First-principles data

We ran r2SCAN+SOC on TiCoNi2 [P4/mmm, tetragonal] (-2% biaxial strain in the (001) plane) and found that its net spin moment is 0.21 μB/atom.